Calculated properties

| Crystal | Space group | Functional | Result |
|---|---|---|---|
| AsRbSn | R3m | DFT (PBEsol) | hole effective mass m<sub>h</sub>* harmonically averaged over directions 0.231 mₑ; Voigt–Reuss–Hill shear modulus 17.29 GPa; E<sub>VRH</sub> 42.94 GPa; elastic tensor component C<sub>11</sub> 55.75 GPa; elastic tensor component C<sub>12</sub> 17.55 GPa |
| AcBrMgSn | R-3m | rVV10 | hole effective mass m<sub>h</sub>* harmonically averaged over directions 0.390 mₑ; Voigt–Reuss–Hill shear modulus 18.46 GPa; E<sub>VRH</sub> 47.38 GPa; elastic tensor component C<sub>11</sub> 71.63 GPa; elastic tensor component C<sub>12</sub> 25.91 GPa |
| InMgRhTi | F-43m | WC | hole effective mass m<sub>h</sub>* harmonically averaged over directions 0.943 mₑ |
| Ge<sub>5</sub>N<sub>8</sub>Sn | F-43m | DFT (PBEsol) | hole effective mass m<sub>h</sub>* harmonically averaged over directions 0.951 mₑ; Voigt–Reuss–Hill shear modulus 137.3 GPa; E<sub>VRH</sub> 340.9 GPa; elastic tensor component C<sub>11</sub> 329.1 GPa; elastic tensor component C<sub>12</sub> 164.6 GPa |